At the MACE-MPA-0 (machine-learned potential) level, Ti5RuAlC3 in R3m shows a lowest optical phonon at the zone centre (negative if imaginary) of 63.61 cm⁻¹.